m-hafnium oxide, Co_{i} center, spin-polarized, total moment 2 μB at charge state +1 and 1 μB at charge state 0, not the lowest-energy structure but a metastable one at charge state +1; DD-r2SCAN (remark: such values missed their lab check); Franck–Condon shift d_FC in charge state +1, from the geometry of charge state 0: 1.33 eV; mean number of phonons emitted (Huang–Rhys factor) on relaxing in charge state +1 from the charge 0 geometry: 52; ħω_eff, charge state q = +1, along the +1/0 configuration coordinate: 21 meV; Franck–Condon shift d_FC in charge state 0, from the geometry of charge state +1: 1.45 eV; mean number of phonons emitted (Huang–Rhys factor) on relaxing in charge state 0 from the charge +1 geometry: 49; ħω_eff, charge state q = 0, along the +1/0 configuration coordinate: 26 meV
α-quartz silica (P3_221), Se_{O} center, spin-polarized, total moment 1 μB at charge state -1 and 0 μB at charge state -2, not the lowest-energy structure but a metastable one at charge state -2; r2SCAN (remark: one charge is never the lowest (negative U); it has rearranged away from the named sites; one charge would lose its carrier to a band; such values missed their lab check); Franck–Condon shift d_FC in charge state -1, from the geometry of charge state -2: 3.24 eV
beta-silicon nitride, Rh_{Si} center, net magnetization 0 μB (q = -3), 1 μB (q = -4); HISS (remark: one charge is never the lowest (negative U); the spin is unsure; an unsure charge correction; such values missed their lab check); Franck–Condon shift d_FC in charge state -3, from the geometry of charge state -4: 1.11 eV; mean number of phonons emitted (Huang–Rhys factor) on relaxing in charge state -3 from the charge -4 geometry: 27; ħω_eff, charge state q = -3, along the -3/-4 configuration coordinate: 35 meV; Franck–Condon shift d_FC in charge state -4, from the geometry of charge state -3: 0.98 eV; mean number of phonons emitted (Huang–Rhys factor) on relaxing in charge state -4 from the charge -3 geometry: 27; ħω_eff, charge state q = -4, along the -3/-4 configuration coordinate: 30 meV
diamond cubic silicon (Fd-3m), Te_{Si} center, net magnetization 1 μB (q = +1), 0 μB (q = 0); DD-r2SCAN (remark: such values missed their lab check); Franck–Condon shift d_FC in charge state +1, from the geometry of charge state 0: 0.02 eV; mean number of phonons emitted (Huang–Rhys factor) on relaxing in charge state +1 from the charge 0 geometry: 0.43; ħω_eff, charge state q = +1, along the +1/0 configuration coordinate: 37 meV; Franck–Condon shift d_FC in charge state 0, from the geometry of charge state +1: 0.01 eV; mean number of phonons emitted (Huang–Rhys factor) on relaxing in charge state 0 from the charge +1 geometry: 0.42; ħω_eff, charge state q = 0, along the +1/0 configuration coordinate: 36 meV
4H-silicon carbide, S_{Si} center, Si_k site, net magnetic moment 0 μB when the charge is +2 and 1 μB when it is +1; r2SCAN (remark: the same atoms are lower as another defect; from an extrapolated curve; such values missed their lab check); Franck–Condon shift d_FC in charge state +1, from the geometry of charge state +2: 0.99 eV; mean number of phonons emitted (Huang–Rhys factor) on relaxing in charge state +1 from the charge +2 geometry: 20
InGaZnO4 (IGZO) (P2/m), Li_{Zn}–V_{O} pair, cation-ordered structure, O site coordinated by 3 In + 1 Zn (mean distance 2.12 Å), total magnetic moment 1 μB for q = 0 and 0 μB for q = -1; r2SCAN (remark: one charge is never the lowest (negative U); one charge would lose its carrier to a band; such values missed their lab check); Franck–Condon shift d_FC in charge state 0, from the geometry of charge state -1: 0.85 eV; mean number of phonons emitted (Huang–Rhys factor) on relaxing in charge state 0 from the charge -1 geometry: 35; ħω_eff, charge state q = 0, along the 0/-1 configuration coordinate: 19 meV; Franck–Condon shift d_FC in charge state -1, from the geometry of charge state 0: 0.65 eV; mean number of phonons emitted (Huang–Rhys factor) on relaxing in charge state -1 from the charge 0 geometry: 24; ħω_eff, charge state q = -1, along the 0/-1 configuration coordinate: 19 meV